Simulation summary

compound & case & functional & remark & C_Q(⁶⁷Zn) [MHz] \\
\hline
low-density amorphous InGaZnO4 (5.24 g/cm³) & Zn atom (bonded to 4 O at 1.91 to 2.09 Å), defect-free, melt-quenched sample 8 & r2SCAN with semicore states & such values missed their lab check; a learned potential made the glass & 26.2 \\